DFT results

Formula & Case & Functional & Remark & Result \\
\hline
bare Mo(110) & reaction Mo(NtBu)2(NMe2)2 → Mo(NtBu)(NMe2)2* + NtBu* (Mo(NtBu)2(NMe2)2 = bis(tert-butylimido)bis(dimethylamido)molybdenum) at a full inhibitor layer of acetic acid (bound by AcOH → C2H3O* + O* + ½ H2; 3.9 per nm²), less one molecule per cell,, 1.54 nm² cell, gas at 10 Pa & transition-state theory on optB88-vdW//r2SCAN+rVV10 & not checked against measurements; from a constrained structure, not a true saddle; the inhibitors move aside, over an unknown barrier; with estimated vibrations & Arrhenius activation energy at 250 °C, relative to the adsorbed state 1.76 eV; decadic logarithm of the rate coefficient in s⁻¹ for reaction out of the adsorbed state at 250 °C -7.4; log10(k$_{rev}$/s⁻¹) at 250 °C -5.3; log10 of the reactive sticking coefficient at 250 °C -14.3 \\
a-Ta$_{2}$O$_{5}$ with an OH site density of 4.7 sites/nm² & reaction O-H* + MoO2Cl2 → O-MoO2Cl* + HCl at a full inhibitor layer of acetic acid (bound by AcOH + OH* → C2H3O2* + H2O; 3.9 per nm²), less one molecule per cell,, lateral cell area 1.27 nm², under 10 Pa of gas & transition-state theory on optB88-vdW//r2SCAN+rVV10 & not checked against measurements; from a constrained structure, not a true saddle; one patch of a glass that a learned potential made; the slab has a lower form; with estimated vibrations & Arrhenius activation energy at 400 °C, relative to the adsorbed state 1.33 eV; decadic logarithm of the rate coefficient in s⁻¹ for reaction out of the adsorbed state at 400 °C 3.3; log10 of the reactive sticking coefficient at 400 °C -2.5 \\